DFT results

formula  space group  theory  remark  result
F2N2O6Ti  P-3  rVV10  -  GH 29.47 GPa; Hill-averaged Young's modulus 67.93 GPa; elastic constant C11 120.7 GPa; elastic constant C12 13.46 GPa; elastic constant C13 17.97 GPa
AgCdNaO4Sn  I-4  PBEsol  -  frequency of the lowest Γ-point optical mode (negative values denote imaginary frequencies) 34.83 cm^-1
YPdAs  P-6m2  optB88-vdW  -  frequency of the lowest Γ-point optical mode (negative values denote imaginary frequencies) -34.67 cm^-1
intermetallic Ba3Ca  Cmmm  LDA  doubtful  mean carrier speed at the Fermi energy 2.718 10⁵ m/s